Calculated properties

Compound	Symmetry	System	Theory	Remark	Result
PbSi4C	Imm2, no. 44	-1.2% uniaxial strain along [010]	DFT-PBEsol	without LO-TO splitting	highest zone-center phonon frequency 641 cm-1
Ti2As	P4/nmm, no. 129	-	MACE-MPA-0 (machine-learned potential)	without LO-TO splitting	highest zone-center phonon frequency 295 cm-1
MgCdSn2O6	Pm, no. 6	-	MACE-MPA-0 (machine-learned potential)	-	formation energy -1.85 eV/atom
Mg5CdO6	Amm2	on the lattice of Mg5ZnO6	BLYP+D3(BJ)	-	computed smallest direct gap 2.779 eV